At the HSE06 on r2SCAN geometries level, an O atom (bonded to 2 In, 1 Ga and 1 Zn; 3.14 Å from the defect) at an O vacancy holding one H (charge +1; as H on metal; the missing O was bonded to 2 In and 1 Ga; nearest metals In at 2.0 Å, In at 2.4 Å, Ga at 2.4 Å, Ga at 3.2 Å and Zn at 3.5 Å) in In-Ga-Zn oxide (amorphous, 3:1:2 metal atomic ratio) (remark: such values missed their lab check; a learned potential made the glass; the sign means little, as η is near 1) shows a quadrupole coupling C_Q of ¹⁷O of 1.97 MHz.
According to rev-vdW-DF2//r2SCAN+rVV10, the reaction [C2H3O2]* + Hf(NMe2)4 → NMe2* + [C2H3O2]Hf(NMe2)3* (Hf(NMe2)4 = tetrakis(dimethylamido)hafnium) at a full inhibitor layer of acetic acid (bound by AcOH + OH* → C2H3O2* + H2O; 5.4 per nm²), less one molecule per cell, on amorphous Al2O3 with 7.2 OH per nm² (1.11 nm² cell) (remark: not checked against measurements; one patch of a glass that a learned potential made; the reference layer relaxed to a lower form; the slab has a lower form) has a transition-state energy (relative to the separated reactants) of 0.93 eV and an activation barrier (from the adsorbed state) of 1.81 eV.
According to rev-vdW-DF2//r2SCAN+rVV10, the etch step *AlCl + *Cl → AlCl2(g) (the Al is an adatom, and takes Cl from the terrace) on NiAl(110) with 6.5 Cl per nm² on its terrace (0.92 nm² cell) (remark: not checked against measurements; the open-shell product is less sure) has an overall barrier (largest rise from any state to a later one, desorption included) of 2.87 eV.
According to DD-r2SCAN, an Ag(Hf) center in monoclinic HfO2 (net spin 0 μB at charge +1 and 1 μB at charge 0) (remark: one charge is never the lowest (negative U); one vibration describes it poorly; from an extrapolated curve; such values missed their lab check) has a Huang Rhys factor (charge +1, from the geometry of charge 0) of 57.
At the PBE0-D3(BJ)//ωB97X-D3(BJ) level, dissociative electron capture by InCl2(NSi2H6) in the gas phase giving InCl2 + NSi2H6⁻ (remark: not checked against measurements) shows a thermochemical threshold energy at 0 K of 0.19 eV.
At the rev-vdW-DF2 level, CHC adsorbed on Mo(110) (remark: this method missed its lab check) shows a formation energy (against CH4(g) and H2(g)) of 1.04 eV.
At the ωB97M-V/SMD//B3LYP-D4 level, the silicon nitride cluster model Si(NHSiH3)(NH2)2-NH2 in the second intermediate state of its Si–N bond-breaking reaction with H3PO4 in water (3 further explicit waters, etchant at 1 mol/L, associative path; at this point: adduct) shows a Si-N Wiberg bond order (bond to the leaving group) of 0.46, an intrinsic atomic orbital charge on the central Si of 1.74 e, an intrinsic atomic orbital charge on the leaving N of -0.77 e and a Si-O Wiberg bond order (new bond) of 0.69.
At the transition-state theory on optB88-vdW//r2SCAN+rVV10 level, BCl3 adsorbed on amorphous SiO2 surface with an OH density of 4.1 nm⁻² (1.45 nm² cell) (remark: not checked against measurements; one patch of a glass that a learned potential made; the slab has a lower form) shows a Arrhenius activation energy of molecular desorption (250 °C) of 0.72 eV, a log10 of the rate constant of molecular desorption in s⁻¹ (150 °C) of 8.7, a log10 of the rate constant of molecular desorption in s⁻¹ (250 °C) of 10.3, a log10 of the rate constant of molecular desorption in s⁻¹ (350 °C) of 11.4 and a log10 of the rate constant of molecular desorption in s⁻¹ (450 °C) of 12.2.
According to harmonic transition-state theory on r2SCAN+rVV10//rev-vdW-DF2, the reaction TiBr* → Ti* + Br* on Si-terminated C54-TiSi2(111) (remark: the same calculation in rev-vdW-DF2 missed its lab check on barriers) has a log10 of the forward rate constant in s⁻¹ (200 °C) of 2.1, a log10 of the forward rate constant in s⁻¹ (300 °C) of 3.9, a log10 of the forward rate constant in s⁻¹ (400 °C) of 5.1 and a log10 of the backward rate constant in s⁻¹ (300 °C, per site at unit coverages) of 12.8.
According to PBEsol on HSE06 geometries, a substitutional vanadium atom in c-Si (charge -1, spin 1, about Td symmetry, nucleus: Si with 4 Si at 2.34 to 2.36 Å, 3.88 Å from the atom with the most spin, mean of 12 alike) (remark: the isotropic part lacks core polarization) has an isotropic ²⁹Si hyperfine coupling a of -17.7 MHz and an axial ²⁹Si hyperfine coupling b (A∥ = a + 2b) of -0.28 MHz.
At the r²SCAN level, an O atom (bonded to 2 In, 1 Ga and 1 Zn; 3.32 Å from the defect) at interstitial H (charge +1; as a hydroxyl; nearest metals Zn at 2.2 Å, Zn at 2.5 Å, In at 2.6 Å, In at 2.7 Å and Ga at 2.9 Å) in In-Ga-Zn oxide (amorphous, 5:1:6 metal atomic ratio) (remark: not checked against measurements; a learned potential made the glass; without the cell's charged background, about 0.2 eV higher per unit of positive charge; with the core hole its sign may differ) shows an initial-state O 1s binding-energy shift (relative to its element's mean in the defect-free film) of 0.34 eV and an initial-state O 1s binding-energy shift (relative to the same atom without the defect) of 0.05 eV.
At the rev-vdW-DF2//r2SCAN+rVV10 level, the reaction O-H* + RuCp2 → O-Ru(C5H5)* + CpH (RuCp2 = bis(cyclopentadienyl)ruthenium) on TiN(111) + 1 ML O (next-layer N sites) + 1/3 ML H (on O) (0.93 nm² cell) (remark: r2SCAN+rVV10 missed its lab check on barriers; the path was followed in a higher electronic state) shows an activation barrier (from the adsorbed state) of 2.34 eV and a transition-state energy (relative to the separated reactants) of 1.51 eV.